Computed values

Within HSEsol, rhombohedral MgZnSe2(10-10) (R-3m) (film 5.5 angstroms in thickness) is found to have a CBM depth below vacuum of 3.8 eV.

orthorhombic CoIr3Ga12 (Amm2) was studied in MACE-MPA-0 (machine-learned potential), where its shear sound speed (polycrystalline) equals 2.399 km s⁻¹ and its elastic-constant Debye temperature T_D equals 307.9 K.

Within DFT (r2SCAN), trigonal GaAlP2(11-20) (P3m1) (film 7.8 angstroms in thickness) (remark: doubtful: it includes the strain energy of another functional's geometry) is found to have an E_surf of 0.9 J m-2.

The (10-10) surface of TaN (P-62m) (15.1 Å film) was studied in MACE-MPA-0 (machine-learned potential), where its E_surf equals 2.7 J m-2.

orthorhombic La3Pt3In2Ga (Amm2) was studied in TPSS (remark: doubtful: it includes the strain energy of another functional's geometry), where its formation energy from the elements equals -1.0 eV per atom.

The (11-20) surface of Mg2SSe (R3m) (14.2 Å film) was studied in DFT (PBE), where its calculated smallest direct gap equals 2.895 eV.

A neutral Sb-on-As antisite in CuAu-ordered Ga2AsSb (P-4m2) (32-atom cell) was studied in DFT (PBEsol), where its mean outward displacement of first-shell atoms from the defect site equals 0.131 angstrom and its largest displacement magnitude among host-lattice atoms equals 0.131 angstrom.

Within PET-OMAD-S (machine-learned potential), monoclinic Si3Ge(010) (Cc) (H-terminated 10.0 Å slab) is found to have an E_surf with the bulk solid and H2 molecules as reference states of 0.163 J m-2.

Within DFT (PBE), N substituting for O in AuAlO2 (R-3m) (1 in 14) is found to have a unit cell dimension a of 2.939 angstrom, a lattice constant c of 18.35 angstrom, an average bond length at the dopant site (4 nearest neighbors) of 1.946 angstrom and a lattice volume change on a per-atom basis of -0.280 %.

Within BLYP, rhombohedral NaScSTe (R3m) is found to have a calculated smallest direct gap of 1.245 eV.

Within DFT (LDA), a free-standing 2D crystal of In3Al2GaS3Se3 (remark: doubtful) is found to have a valence band maximum below the vacuum level of 5.9 eV.

Within DFT (LDA), monoclinic Mg2Hg3ZnTe6 (Cm) is found to have a mean Mg–neighbor distance (4 nearest neighbors) of 2.752 angstrom.